crystal, space group, system, theory, volume per atom [Å³ per atom]
monoclinic MoWTe4, Cm, uniaxially strained by +0.8% along [010], rev-vdW-DF2, 25.7